Within DFT-PBEsol, InGa3VSb5 (R3m) is found to have a V/N of 30 Å3/atom. Mo6PtRh (Pm-3) was studied in DFT (LDA), where its V/N equals 15 Å3/atom. CdAlGaSe3Te (P1) was studied in DFT (LDA), where its V/N equals 26 Å3/atom. Within hybrid DFT (HSE06), NaAgPo (P4/nmm) is found to have a V/N of 28 Å3/atom.